Computed values

formula & symmetry & system & theory & remark & result \\
\hline
acetic acid adsorbed on Ge(100)-(2×1), with one H on each dimer atom & - & associative (non-dissociative) adsorption at 0.78 nm⁻² & r2SCAN+rVV10 & not checked against measurements & adsorption energy, negative when adsorption is favourable -0.38 eV \\
amorphous InGaZnO4 (cooled at 270 K/ps) & - & Ga atom (bonded to 4 O; 3.38 Å from the defect) at interstitial H (charge -1; as a hydroxyl; nearest metals Zn at 2.5 Å, Ga at 2.8 Å, In at 2.9 Å, Zn at 3.0 Å and Ga at 3.1 Å) & r2SCAN & such values missed their lab check; a learned potential made the glass; metals trap two of the electrons, and in HSE06 such forms are almost never as stable as charge +1; includes a lasting rearrangement of the glass; the sign means little, as η is near 1 & ⁷¹Ga quadrupole coupling C_Q (eQV_zz/h) -15.5 MHz; quadrupole asymmetry parameter η 0.94 \\
clean Mo(110) & - & reaction Mo(CO)6 → Mo(CO)5* + CO* at a full inhibitor layer of trimethoxy(propyl)silane (bound by Si(nPr)(OMe)3 → SiC5H13O2* + CH2O* + ½ H2; 2.0 per nm²), surface cell area 1.54 nm² & optB88-vdW//r2SCAN+rVV10 & not checked against measurements; other bonds change too; the inhibitors move aside, over an unknown barrier & ΔEr for forming the adsorbed products from the non-interacting reactants -2.14 eV \\
rutile TiO2 with 4 Sc for Ti and 4 Ta for Ti in 8 formula units & - & lowest arrangement found, stress-free, space group P-421m & r2SCAN+rVV10 & not checked against measurements & effective co-ordination number of tantalum 5.9; maximum deviation of tantalum from its ideal crystallographic position 0.04 Å; maximum deviation of oxygen from its ideal crystallographic position 0.10 Å \\
the reaction Ir(MeCp)(chd)* → Ir(cyclo[C(CH2)CHCHCHCH])(chd)* + H* on Ir(111) precovered with 1.2 (MeCp) per nm² & - & 1.61 nm² cell, chd: 1,3-cyclohexadiene & optB88-vdW//rev-vdW-DF2 & the same calculation in rev-vdW-DF2 missed its lab check on clean surfaces' barriers & barrier height from the adsorbed reactant to the transition state 0.93 eV \\
GaN in the flat-layer P6_3/mmc-type hexagonal structure (planarity imposed), 16.7% of cation sites occupied by La & - & εxx = εyy = -2% referred to the wurtzite phase's (0001) plane, one SQS realization, Ga₄₀La₈N₄₈ & r2SCAN+rVV10 & - & ECN(Ga) 3.3; mean Ga bond length 1.889 Å; ECN(La) 3.7; mean La bond length 2.347 Å; ECN(N) 2.8; mean N bond length 1.894 Å \\
freestanding (001)-oriented ZrO₂ thin film 6 cation layers thick, cut from the ferroelectric orthorhombic Pca2_1 phase & - & ε_biaxial = +1.5%, bare slab, polar axis ∥ [001], +/− faces defined by as-cut P & r2SCAN+rVV10 & not checked against measurements; the film left that phase as it relaxed, and what it became depends on the search & (E_slab − N·E_bulk)/(2A), with E_bulk at the same strain as the slab 1.783 J/m2; E − E_bulk(monoclinic P21/c, unstrained) 565.1 meV per cation; vacuum-level shift on going from the negatively to the positively polarised face -0.01 eV \\
a-Al₂O₃ surface, F surface density 7.2 nm⁻² & - & ligand transfer F* + Hhfac → hfac* + HF, which hands hfac to a top Al atom (originally bonded to 2 O and 2 F), 1.11 nm² supercell & r2SCAN+rVV10 & this method missed its lab check on barriers; a lower path may exist; one patch of a glass that a learned potential made; the barrier may be largely the molecule's release from another site; the surface is metastable, as it has a lower form & activation energy Ea, referenced to the adsorbed state 1.20 eV; apparent activation barrier relative to the separated reactants -0.22 eV; reverse activation energy from the adsorbed products 0.41 eV \\
single copper adatom on Cu(100) under a 3% biaxial tensile strain & - & - & transition-state theory on RPBE with r2SCAN+rVV10's prefactor & not checked against measurements; the prefactor is assumed, and may be tenfold off & exchange frequency per pathway with a surface atom at 25 °C 4800 s⁻¹; exchange frequency per pathway with a surface atom at 100 °C 300000 s⁻¹; exchange frequency per pathway with a surface atom at 250 °C 3.3e+07 s⁻¹; exchange frequency per pathway with a surface atom at 400 °C 4.4e+08 s⁻¹ \\
silicon (111) surface, fully chlorine-terminated with one Cl per top Si atom, after adsorbing 3.5 Cl per nm² & - & reaction 1/2 Cl2(g) → Cl(surface), 1.15 nm² supercell & r2SCAN+rVV10 & this method missed its lab check on metals; a rebuilt layer, which a real surface needn't reach & cumulative average reaction energy up to this coverage, starting from zero -0.82 eV; average reaction energy from 1.7 per nm² to this coverage -1.19 eV \\
acetylacetonate transfer from adsorbed Al(N(CH₃)₂)(acac) to the Al/Rh-terminated RhAl(110) surface leaving adsorbed Al(N(CH₃)₂) & - & acac: acetylacetonate & r2SCAN+rVV10//rev-vdW-DF2 & this method puts whole depositions too far uphill & energy change of the surface reaction, each species adsorbed on its own 1.19 eV \\
gas-phase dissociative electron attachment e⁻ + PH2(NHtBu) → PH2⁻ + NHtBu & - & - & CCSD(T)//ωB97X-D3(BJ) & not checked against measurements & thermochemical threshold at 0 K 1.82 eV \\
gaseous CHCl3 & - & name: trichloromethane & binary-encounter-Bethe (BEB) theory on Hartree-Fock orbitals with an ωB97M-V threshold & not checked against measurements & peak position of the electron-impact ionization cross section 73 eV \\
baddeleyite-type HfO₂ & - & Co interstitial defect (Coᵢ), charge +2, spin 1/2, about Ci symmetry, nucleus: O with 4 Hf at 2.16 to 2.27 Å, 2.61 Å from the atom with the most spin, mean of 2 alike & HSE06 & - & smallest-magnitude principal value of the ¹⁷O hyperfine tensor -11.6 MHz; ¹⁷O principal hyperfine coupling constant (middle by magnitude) -11.7 MHz; largest-magnitude principal value of the ¹⁷O hyperfine tensor -24.4 MHz; core-polarisation term of the isotropic ¹⁷O HFCC 3.01 MHz \\
amorphous In-Zn oxide (In:Zn = 1:2) & - & O atom (neighbours Zn at 1.90 Å (which has 4 O), Zn at 2.01 Å (5 O), In at 2.10 Å (5 O)), defect-free, quenched sample 1 & LAK ΔSCF on r2SCAN geometries & not checked against measurements; a learned potential made the glass & O 1s XPS binding energy shift vs. the mean over O atoms in the defect-free film -0.42 eV \\
a-InGaZnO (In:Ga:Zn = 5:1:6) & - & nearest metal to an H on metal at interstitial H (charge -1) & LAK on r2SCAN geometries & such values missed their lab check, which had only other elements; a learned potential made the glass; some sites include a lasting rearrangement of the glass; most sites probably have a lower form & ¹¹⁵In C_Q magnitude (mean of 6 In sites) 198 MHz; magnitude of the ¹¹⁵In NQCC C_Q, lowest of 6 In-occupied sites 165 MHz; maximum magnitude of the ¹¹⁵In quadrupolar coupling constant C_Q over 6 In sites 252 MHz; ¹¹⁵In NQCC (C_Q) magnitude scatter (1σ, N = 6 In sites) 37 MHz \\
gaseous Mg(OH)(OEt) & - & name: ethoxo(hydroxo)magnesium & ωB97M-V without VV10//ωB97X-D3(BJ) & - & μ 0.46 D \\
α-cristobalite SiO2(101) with 4.9 single silanols per nm² & - & reaction O-SiH3* + H2O2 → O-SiH2(OOH)* + H2 (co-reactant's ligand exchange; following O-H* + SiH3(NiPr2) → O-SiH3* + HNiPr2; the grafted Si is bonded to one O of the surface), 1.63 nm² cell & HSE06-D3(BJ)//r2SCAN+rVV10 & not checked against measurements & adsorption energy of the reactant before it reacts (negative values mean binding) -0.70 eV; reaction energy from separated reactants to separated products -0.90 eV; E_rxn at the most stable site found (separated products vs. separated reactants) -1.14 eV; E_rxn with the gaseous product still adsorbed, relative to the separated reactants -1.01 eV; energy required to desorb the gaseous product 0.10 eV \\
Al₇BN₈ & Cm, #8 & Cl interstitial defect (Clᵢ), alloy with ordered site occupancies & HSE06 & a lower state may be missing; this method missed its lab check & lowest thermodynamically stable charge state -1 e \\
ψ-Au₃In₂ & - & crystal structure from r2SCAN & LAK & the lattice has imaginary phonons at 295 K in one or more functionals & ballistic conductance per unit area across the (0001) plane 0.461 ×10¹⁵ S/m²; ballistic conductance per unit area across the (10-10) plane 0.583 ×10¹⁵ S/m²; ballistic conductance per unit area across the (11-20) plane 0.565 ×10¹⁵ S/m²; ballistic conductance per unit area across the (10-11) plane 0.565 ×10¹⁵ S/m² \\
reaction AlH2(acac)* → AlH(acac)* + H* on Al-terminated θ-CuAl2(001) & - & acac: acetylacetonate & r2SCAN+rVV10//rev-vdW-DF2 & this method puts whole depositions too far uphill; the surface itself rearranges & energy change of the surface reaction, each species adsorbed on its own 0.31 eV \\
OH-terminated amorphous Ta₂O₅ (4.7 OH nm⁻²) & - & reaction O-H* + Hf(MeCp)2Me2 → O-Hf(MeCp)2Me* + CH4 (Hf(MeCp)2Me2 = dimethylbis(methylcyclopentadienyl)hafnium), surface cell area 1.27 nm² & optB88-vdW//r2SCAN+rVV10 & r2SCAN+rVV10 missed its lab check on barriers; one patch of a glass that a learned potential made; the saddle covers only part of the step; the slab has a lower form & activation energy Ea referenced to the adsorbed state 0.40 eV; ΔETS (vs. separated reactants) -1.19 eV \\
gas-phase ion-pair formation e⁻ + PH2(NHtBu) → PH2⁻ + NHtBu⁺ (rearranged) + e⁻ & - & - & B2GP-PLYP-D3(BJ)//ωB97X-D3(BJ) & not checked against measurements & thermochemical threshold at 0 K 6.82 eV \\
W(110): cyclo[CH₂CH₂CH₂CH₂CHCH]* → cyclo[CH₂CH₂CH₂CHCHCH]* + H* & - & - & rev-vdW-DF2 & not checked against measurements & energy change of the surface reaction, each species adsorbed on its own -0.49 eV \\